DFT results

* Al₃IrCa₃Si₂ in P6̄2m: DFT-r2SCAN formation energy per atom -0.6 eV per atom
* Cs4ZnAs2 in R-3m: DFT-r2SCAN formation energy per atom -0.6 eV per atom
* IrTi in P4/mmm: MS-B86bl (remark: doubtful: it includes the strain energy of another functional's geometry) formation energy per atom -0.9 eV per atom
* Au₄Sc₂Mg₂B in I4/mmm: r²SCAN+SOC formation energy per atom -0.4 eV per atom
* Ga₃RhLa in I4mm: PET-OMAD-S (machine-learned potential) formation energy per atom -0.7 eV per atom
* Ga₄Pt₃La in P4/mmm: DFT (LDA) formation energy per atom -0.8 eV per atom
* Ta₂V in P3̄m1: PET-OMat-S (machine-learned potential) formation energy per atom 0.1 eV per atom
* Pd₃Pt₂ in I4/mmm: rev-vdW-DF2 (remark: doubtful: it includes the strain energy of another functional's geometry) formation energy per atom 0.0 eV per atom
* TiHfGe in Ima2: DFT-r2SCAN formation energy per atom -0.6 eV per atom
* MgZr3Pt2AgAl2 in Amm2: TM (remark: doubtful: it includes the strain energy of another functional's geometry) formation energy per atom -0.6 eV per atom
* ordered AuGaTe₀.₅Se₁.₅ in C2: DFT-r2SCAN formation energy per atom -0.4 eV per atom
* GaCu₂Zn₄ in I4/mmm: DFT (LDA) (remark: doubtful: it includes the strain energy of another functional's geometry) formation energy per atom 0.1 eV per atom
* MgZr2Au3 in P4/mmm: DFT (LDA) (remark: doubtful: it includes the strain energy of another functional's geometry) formation energy per atom -0.6 eV per atom
* In4AlAs5 in R3m: DFT-HSE06 formation energy per atom -0.4 eV per atom
* AlWN₂ in P3m1: DFT-PBEsol formation energy per atom -0.7 eV per atom
* RhIrTi₄ in P4/mmm: DFT (LDA) formation energy per atom -0.7 eV per atom
* Cu₈Ni₂IrCo in I4/mmm: r²SCAN+rVV10 formation energy per atom 0.1 eV per atom
* Rh₄Ti in I4/mmm: DFT-PBEsol formation energy per atom -0.3 eV per atom
* stannite ZnCu₂GeS₄: DFT (LDA) formation energy per atom -0.6 eV per atom
* MgCdZnSe2S in C2: DFT-r2SCAN formation energy per atom -1.0 eV per atom
* AlRuTi₆C₄ in P6̄m2: DFT-PBEsol formation energy per atom -0.8 eV per atom
* AlGa₄YN₆ in P3m1: DFT-PBEsol formation energy per atom -0.8 eV per atom
* BaMg4Ga2Pb in P4/mmm: DFT-PBEsol formation energy per atom -0.3 eV per atom
* ordered Cs₀.₅K₀.₅HI₂ in I422: DFT-HSE06 formation energy per atom -0.9 eV per atom
* ordered Cs₀.₅Li₂.₅Bi in P3m1: optB88-vdW (remark: doubtful: it includes the strain energy of another functional's geometry) formation energy per atom -0.5 eV per atom
* LuCsS₂O₈ in P3̄m1: DFT-PBEsol formation energy per atom -2.2 eV per atom
* AgNiP in P4/nmm: optB86b-vdW formation energy per atom -0.1 eV per atom
* Li₂CsAs in R3̄m: PET-MAD-S 1.6 (machine-learned potential) formation energy per atom -0.7 eV per atom
* Pb₃Si₅ in Pmm2: DFT-HSE06 formation energy per atom 0.3 eV per atom
* AgLuSrSe₃ in Cmcm: DFT-r2SCAN formation energy per atom -1.7 eV per atom
* Co₂LuYC₂ in Fmmm: BEEF-vdW formation energy per atom -0.3 eV per atom
* ZnCaTe₂ in P3̄1m: r²SCAN+SOC formation energy per atom -1.0 eV per atom